LaPd (Cmcm): theory against experiment

Formation energy
- calculated, vdW-DF2: -0.971 eV/atom
- calculated, AM05: -0.749 eV/atom
- calculated, PET-MAD-S 1.6 (machine-learned potential): -0.867 eV/atom
- calculated, MACE-MPA-0 (machine-learned potential): -0.839 eV/atom
- calculated, r2SCAN: -0.844 eV/atom
- calculated, PBE: -0.819 eV/atom
- calculated, HSE06: -0.961 eV/atom
- calculated, r2SCAN+rVV10: -0.822 eV/atom
- calculated, PET-OMat-S (machine-learned potential): -0.824 eV/atom
- calculated, r2SCAN+SOC: -0.85 eV/atom
- calculated, PBEsol: -0.771 eV/atom
- measured: -150 kJ/mol, or -0.79 eV/atom (formation enthalpy, 298 K, high temperature calorimetry)